| crystal | symmetry | case | functional | surface energy [J/m2] |
|---|---|---|---|---|
| RaNbO2N | P4/mmm | (201) surface | r2SCAN+rVV10 | 0.96 |